Simulation summary

HgPbK2Cl6 (R3) | PET-MAD-S 1.6 (machine-learned potential) | bulk modulus: 27 GPa
AuAg4 (Immm) | EAM (force field) | bulk modulus: 109 GPa
In2Ba2O5 (C2/m) | PBEsol | bulk modulus: 78 GPa
InAl2P2Bi (I-4m2) | PET-OMat-S (machine-learned potential) | bulk modulus: 56 GPa
GaPtSi (F-43m) | SG4 | bulk modulus: 152 GPa
HfAg2MgTe4 (I-42m) | PET-MAD-S 1.6 (machine-learned potential) | bulk modulus: 42 GPa
Zn2AgTa (P4mm) | PBEsol | bulk modulus: 139 GPa
Al4NiPdY2 (Amm2) | PET-OMat-S (machine-learned potential) | bulk modulus: 89 GPa
CsRbLi2S2 (P4mm) | PET-OMat-S (machine-learned potential) | bulk modulus: 18 GPa
ScHg2AgSe4 (I-42m) | SevenNet-l3i5 (machine-learned potential) | bulk modulus: 40 GPa
GaInNSb (Pmn2_1) | PBEsol | bulk modulus: 78 GPa
TiZr2HfO8 (Cmmm) | PET-OMAD-S (machine-learned potential) | bulk modulus: 209 GPa
Sc2TiGeC (P4/mmm) | MACE-MPA-0 (machine-learned potential) | bulk modulus: 103 GPa
NaLa2FeO6 (R-3) | MACE-MPA-0 (machine-learned potential) | bulk modulus: 89 GPa
TiAgNaRb2Se4 (C222) | PBEsol | bulk modulus: 19 GPa
PtHfGe2 (P4/nmm) | PET-OMat-S (machine-learned potential) | bulk modulus: 127 GPa